tetragonal Zn₃Al₂ in I4/mmm | DFT-PBEsol | K0: 86 GPa
Na7BiO6 in R3 | DFT-PBEsol | K0: 59 GPa
orthorhombic Bi₂O₂Te (bismuth oxytelluride) in Fmmm | DFT-r2SCAN | K0: 80 GPa
In3Ga5N8 in P3m1 | PET-OMat-S (machine-learned potential) | K0: 143 GPa